compound; space group; system; method; remark; result
the gas-phase reaction Ti(NMe2)4 + HF → TiF(NMe2)3 + HNMe2; -; -; ωB97M-V//PBE0-D3(BJ); "not checked against measurements; the reactants first form a complex; the barrier from the reactants' complex may be much higher"; "HTS − ΣH(separated reactants) at 298 K, one step -38.9 kJ mol⁻¹; one-step Gibbs activation energy at 298 K and 1 bar with respect to the free reactants 6 kJ mol⁻¹; one-step Gibbs activation energy at 500 K and 1 bar with respect to the free reactants 36 kJ mol⁻¹; one-step Gibbs activation energy at 700 K and 1 bar with respect to the free reactants 66 kJ mol⁻¹"
CH3CCHC adsorbed on Ru(10-15); -; -; r2SCAN+rVV10//rev-vdW-DF2; the same calculation in rev-vdW-DF2 missed its lab check; E_form using CH4 gas and H2 gas as references 2.78 eV
the aqueous cleavage of the Si-N bond of Si(NHSiH3)(OH)2-NHSiH3 (a cluster model of silicon nitride) by water; -; 3 further explicit waters, in pure water, associative path; PBE0-D3(BJ)/SMD//B3LYP-D4; this method missed its lab check; "reactant-complex free energy at 25 °C, referenced to the free reactants 8.0 kJ mol⁻¹; G_rel of the 1st TS (Si–O formation with 2-fold H transfer, 25 °C, separated reactants as reference) 84.9 kJ mol⁻¹; relative Gibbs energy of intermediate 1 (adduct, 25 °C, separated reactants = 0) 85.1 kJ mol⁻¹; Gibbs energy ΔG of transition state 2 (transfer of hydrogen) relative to the infinitely separated reactants at 25 °C 86.2 kJ mol⁻¹; free energy of intermediate 2 (an adduct) with respect to the isolated reactants at 25 °C 27.4 kJ mol⁻¹; relative Gibbs energy of the post-reaction complex (25 °C, separated reactants as zero) -17.1 kJ mol⁻¹"
gas-phase reaction YCp2I → YCp2 + I; -; -; a collision-limit estimate on CCSD(T)//PBE0-D3(BJ); "not checked against measurements; the program warned about an electronic state"; "log10 of the upper limit to the high-pressure-limit rate constant (s⁻¹) at 200 °C -28.2; log10 of the upper limit to the high-pressure-limit rate constant (s⁻¹) at 300 °C -20.3; log10 of the upper limit to the high-pressure-limit rate constant (s⁻¹) at 400 °C -14.8"
amorphous Ga-Zn oxide (Ga:Zn = 1:1); -; "H atom (neighbours Ga at 1.57 Å (which has 3 O), Ga at 2.18 Å (4 O); nearest O at 2.40 and 2.69 Å) at interstitial H (charge -1; as H on metal; nearest metals Ga at 1.6 Å, Ga at 2.2 Å, Ga at 3.0 Å, Zn at 3.1 Å and Zn at 3.3 Å)"; HSE06 on r2SCAN geometries; "such values missed their lab check, which had only other elements; a learned potential made the glass; usually not the lowest form at this charge"; "electric quadrupole coupling constant C_Q of the ²H nucleus 0.080 MHz; EFG tensor asymmetry 0.09"
the gas-phase reaction Cu(dmap)2 → Cu(CH3N(CH2)CH2CH(CH3)O) + Hdmap; -; Hdmap: 1-dimethylamino-2-propanol, dmap: 1-dimethylamino-2-propoxide; ωB97M-V//PBE0-D3(BJ); "this method missed its lab check on main-group barriers; the saddle lies below the separated products"; enthalpy barrier at 298 K for one step 198.9 kJ mol⁻¹
nitrogen incorporated in place of oxygen in a low-density amorphous InGaZnO4 network (mass density 4.75 g/cm³); -; where the host O had one 1.81 Å bond to Ga and two bonds to In of 2.05 and 2.21 Å; DD-PBE0; "a learned potential made the glass; not checked against measurements, and a related check on crystals missed; a single hole may be bound too weakly; one site in one model; may include the glass's own relaxation"; "(+/0) charge transition level below the CBM 2.31 eV; (0/−) charge transition level below the CBM 1.38 eV; (+/0) charge transition level above the VBM 2.01 eV; (0/−) charge transition level above the VBM 2.93 eV"
NH3-induced splitting of Ge(OH)3-OGe(OH)3 (GeO2 model cluster) at its Ge–O bond under aqueous conditions; -; 3 additional explicit water molecules, 1 M etchant, associative mechanism; r2SCAN-D4/SMD//B3LYP-D4; this method missed its lab check; "relative free energy ΔG of the adduct INT3 at 25 °C with the separated reactants as reference 24.6 kJ mol⁻¹; Gibbs free energy of the fourth transition state (Ge-O bond cleavage) relative to the separated reactants at 25 °C 27.0 kJ mol⁻¹; relative Gibbs energy of the post-reaction complex (25 °C, separated reactants as zero) -2.4 kJ mol⁻¹"
H-covered Si(110) surface, apart from the reacting sites; -; "reaction GeCl2(g) → GeCl2* (addition to dangling bonds; the Ge atom bridges the two sites) at two bonded surface atoms (bare Ge and bare Ge), 1.25 nm² supercell"; r2SCAN+rVV10; not checked against measurements; energy of the product relative to the separated reactants -1.10 eV
2D NbOCl2 (monolayer, NbOI2 prototype); -; under -4% biaxial strain, relaxed from a polar initial structure; HSE06 on r2SCAN+rVV10 geometries; "not checked against measurements; it has no polar well"; "E_VBM(S) − E_vac (top side) -6.758 eV; E_CBM at Γ w.r.t. the vacuum above the top surface -4.928 eV"
I2-adsorbed hydroxylated α-Al2O3 (0001) surface, 15.3 bridging OH groups/nm²; -; not dissociated, surface concentration 0.73E14 cm-2; r2SCAN+rVV10; -; "net charge of the adsorbed species by Bader partitioning -0.10 e; VL shift upon adsorption 0.86 eV"
model 2 of the a-SiO2/a-InGaZnO4 interface with a nearby oxygen vacancy; -; d = 6.4 Å from interface 2 into a-InGaZnO4, first shell 2 Ga / 1 In / 1 Zn, EF = EV (a-InGaZnO4), μ ref. O2 molecule; r2SCAN; "one site in one model; includes a wider rearrangement of the stack; not converged with the cell's size; a lower structure may be missing; not checked against measurements"; E_f (q = +2) -0.22 eV
H2S on Si(100)-(2×1) bearing an OH–H pair on every dimer in the same-side (non-alternating) arrangement along the row; -; not dissociated, surface concentration 0.85E14 cm-2; RPA+rSE@PBEsol//r2SCAN+rVV10; not checked against measurements; adsorption energy (negative if bound) -0.42 eV
gas-phase reaction Ru(CH2CHCH2)2(cod) → Ru(cod) + CH2CHCH2CH2CHCH2; -; cod: 1,5-cyclooctadiene; RPBE//PBE0-D3(BJ); the same calculation in ωB97M-V missed its lab check on main-group barriers; enthalpy barrier at 298 K for one step 225.7 kJ mol⁻¹
a-WO3 with 4.1 OH/nm² (W native oxide model); -; reaction O-H* + MoOCl4 → O-MoOCl3* + HCl, surface cell area 1.46 nm²; r2SCAN+rVV10; "one patch of a glass that a learned potential made; the saddle may be that of another motion"; "dTS(H–Cl) of the bond formed in the reaction 1.31 Å; dTS(Mo–O) of the bond formed in the reaction 1.95 Å; dTS(O–H) of the bond cleaved in the reaction 1.69 Å; dTS(Mo–Cl) of the bond cleaved in the reaction 3.99 Å; lower bound for the imaginary normal-mode frequency of the first-order saddle point 18 cm^-1; zero-point correction to the TS energy referenced to the separated reactants -0.07 eV"
HfO2; P42/nmc; interstitial Pd; r2SCAN; this charge state isn't settled; "nearest-neighbour distance dNN of Pd (neighbour: O), charge +4 1.97 Å; nearest-neighbour distance dNN of Pd (neighbour: O), charge +2 1.97 Å; nearest-neighbour distance dNN of Pd (neighbour: O), charge +1 2.12 Å; nearest-neighbour distance dNN of Pd (neighbour: O), charge 0 2.13 Å; nearest-neighbour distance dNN of Pd (neighbour: O), charge -1 2.17 Å"